First-principles data

| Compound | Theory | Remark | Segregation energy from the same defect in bulk TiN (negative if bound) [eV] |
|---|---|---|---|
| diffusion of the interstitial Al along the Σ3 (112)[1-10] symmetric tilt grain boundary in rock-salt TiN | r²SCAN | not checked against measurements | -7.34 |